[LDA] GaBAs2 (P-4m2) (remark: doubtful: the cell and its end members may not have kept one structure): mixing energy relative to BAs and GaAs in the F-43m structure = 190.7 meV per atom